- MgCdHg8S8Se2 (C2): PBEsol alloy formation enthalpy from the Imm2 parent compounds MgHg4S4Se and CdHg4S4Se 0.707 meV/atom